crystal, space group, system, functional, ρλ figure of merit for c-axis transport [10⁻¹⁶ Ω m²]
ordered Mg0.5Zn1.5Cu, "P6/mmm, #191", -, DFT (PBEsol), 8.656
Al1 Ba2 Ca1, "P4/mmm, #123", using the Sr2CaAl cell parameters, DFT (PBEsol), 69.04